| formula | system | theory | remark | result |
|---|---|---|---|---|
| glassy Al$_{2}$O$_{3}$ | reaction Al-O + HF → Al-F + H-O of one molecule with one Al-O bond, single 1.88 Å bond picked for low TS energy, attacked Al 5-fold coordinated by O, leaving O 3-fold coordinated by Al with its other bonds at 94° and 131° to this one | r2SCAN on r2SCAN+rVV10 geometries | not checked against measurements; a learned potential made the glass; other bonds change too; the search is unsure in glasses with a metal | reactant complex energy with respect to the isolated molecule and the empty glass -0.42 eV |
| reaction Ru(CH3)Cp(CO)2* → Ru(CH3)Cp(CO)* + CO* on Ru(0001) | - | r2SCAN+rVV10//rev-vdW-DF2 | the same calculation in rev-vdW-DF2 missed its lab check; the saddle has no imaginary mode on a rigid slab; it probably has a faster way to split | activation energy from the adsorbed reactant 0.21 eV; transition-state energy relative to the gas-phase reactant -3.13 eV |
| bare tungsten(110) | inhibitor layer of pyridine (bound by pyridine → C5H4N* + ½ H2), 1.48 nm² periodic slab, molecular surface concentration 0.7 nm⁻² | r2SCAN+rVV10 | - | mean surface-adsorbate C-W bond length 2.40 Å; mean surface-adsorbate N-W bond length 2.05 Å; average total Bader charge of the largest chemisorbed fragment of a molecule -1.41 e; difference in cell dipole moment, inhibited minus uninhibited surface (positive if its positive end points outward) 0.34 e Å |
| aqueous-phase Si–N bond breaking by HF in silicon nitride modeled by the Si(NH$_{2}$)(OH)$_{2}$-NHSiH$_{3}$ cluster | 3 added explicit waters, c(etchant) = 1 mol/L, along the associative path | DLPNO-CCSD(T)/CBS//B3LYP-D4 plus ωB97M-V/SMD solvation | this method missed its lab check; probably overstates the barrier, as another protonated group would leave first; ωB97M-V's Si-N barriers are far below those from measured etch rates | maximum Gibbs energy rise from the reactants or any minimum to a later transition state at 25 °C 68.0 kJ mol⁻¹; decadic logarithm of the Eyring–Polanyi rate per bond in s⁻¹ at 25 °C with etchant at 1 mol dm⁻³ 0.9 |